r²SCAN run on YCu3O6 (space group P6/mmm) finished: total magnetic moment per atom = 0.00 μB per atom
harmonic phonons (r²SCAN, with PBEsol+U's Born charges) run on Ni3CoO4 (space group I4/mmm, tetragonal) finished: softest optical mode frequency at the Γ point (r2SCAN, negative for an unstable mode) = 167 cm-1, r2SCAN wavenumber of the highest optical mode at Γ excluding the non-analytical term = 456 cm-1, softest cell-doubling zone-boundary phonon in r2SCAN (imaginary frequencies given as negative) = 118 cm-1, r2SCAN most negative phonon frequency (0 if no imaginary modes) = 0 cm-1, highest r2SCAN phonon frequency = 572 cm-1, average phonon frequency (r2SCAN) = 307 cm-1